Simulation summary

## Si0.5Ge0.5(100)-(2×1) with one H per dimer atom plus 19.6 additional O per nm², recoil ejection of SiO from the surface, kick along the outward normal to the group SiO as a whole with ligands that it shared with its neighbours, which has 2 Si-O, 1 Si-Ge and 1 O-Si bonds to the surface and whose Si lies 4.75 Å below the highest atom, 1.22 nm² cell at 0 K, one trajectory after a recoil of 16.37 eV
r2SCAN molecular dynamics results
remark: may be off, as the trajectory didn't conserve energy well
increase in potential energy at t = 6.51 fs: 2.83 eV
increase in potential energy at t = 13.8 fs: 6.69 eV
increase in potential energy at t = 22.59 fs: 9.31 eV
increase in potential energy at t = 36.09 fs: 10.55 eV
increase in potential energy at t = 54.09 fs: 11.16 eV
increase in potential energy at t = 87.09 fs: 10.93 eV

## OH-bearing amorphous SiO2 in reconstructed form, with HF added at 0.7 per nm², recoil ejection of SiF(OH) from the surface, single trajectory, recoil energy 15.68 eV, whole SiF(OH) group kicked along the outward surface normal, 2 Si–O bonds to the surface, group's Si atom 2.58 Å below the topmost atom, 1.45 nm² cell, 0 K
r2SCAN molecular dynamics results
remark: a learned potential made the glass
increase in potential energy at t = 154.25 fs: 11.46 eV
increase in potential energy at t = 191.75 fs: 11.86 eV

## Si(100)-(2×1), with one Br on each dimer atom, one impact of a neutral 25 eV Ar atom, incident along the normal, aimed at a point 0.1 Å from the middle of the widest gap between the top atoms, on a line that passes 1.90 Å from Si 1.2 Å below the top and 0.15 Å from Si 2.5 Å below the top, slab at 0 K, depths below the host's highest atom, negative above it
r2SCAN molecular dynamics results
remark: one trajectory, not a mean
increase in potential energy at t = 37.5 fs: 1.46 eV
increase in potential energy at t = 43.6 fs: 1.69 eV
increase in potential energy at t = 62.7 fs: 13.76 eV
increase in potential energy at t = 75.9 fs: 10.89 eV
increase in potential energy at t = 241.4 fs: 15.85 eV
increase in potential energy at t = 400 fs: 14.65 eV

## reconstructed a-Al2O3 surface with F, one impact of a neutral 25 eV H atom, normal impact, in-plane distance from the aim point 1.32 Å for F (height 0.7 Å) and 1.45 Å for Al (depth 0.5 Å), sample at 0 K, depths referenced to the topmost host atom, negative outward
r2SCAN molecular dynamics results
remark: one trajectory, not a mean; a learned potential made the glass
increase in potential energy at t = 5.7 fs: 3.82 eV
increase in potential energy at t = 6.5 fs: 12.67 eV
increase in potential energy at t = 10.3 fs: 4.02 eV
increase in potential energy at t = 13.4 fs: 1.87 eV
increase in potential energy at t = 16.4 fs: 2.20 eV
increase in potential energy at t = 20.3 fs: 1.91 eV

## reconstructed m-HfO2(001) (initially bare) with 5.7 per nm² of O→2 Cl substitutions, recoil ejection of HfCl2 from the surface, 3.963 eV recoil of HfCl2 as a whole along the outward surface normal, with 1 Hf-O and 2 Hf-Cl bonds to the surface and Hf 1.98 Å below the highest atom, 1.06 nm² cell, 0 K, single trajectory
r2SCAN molecular dynamics results
remark: may be off, as the trajectory didn't conserve energy well
increase in potential energy at t = 32.04 fs: 1.05 eV
increase in potential energy at t = 77.04 fs: 1.97 eV
increase in potential energy at t = 155.04 fs: 2.79 eV
increase in potential energy at t = 248.04 fs: 2.82 eV
increase in potential energy at t = 353.03 fs: 2.89 eV
increase in potential energy at t = 485.03 fs: 3.14 eV

## bare 4H-SiC(11-20), recoil ejection of Si from the surface, T = 0 K, cell area A = 1.07 nm², E_recoil = 14.0 eV, outward and ⊥ surface, Si bound to 3 substrate C atoms, height −0.23 Å relative to the topmost atom, single trajectory
r2SCAN molecular dynamics results
increase in potential energy at t = 5.59 fs: 1.40 eV
increase in potential energy at t = 11.55 fs: 3.09 eV
increase in potential energy at t = 16.89 fs: 4.12 eV
increase in potential energy at t = 23.88 fs: 6.06 eV
increase in potential energy at t = 32.11 fs: 8.27 eV
increase in potential energy at t = 42.21 fs: 10.05 eV